First-principles data

## cubic Na$_6$MgF$_8$ (Fm-3m)
the RPA on the volume (on PBEsol's orbitals) results
volume by the RPA: 12.89 Å³ per atom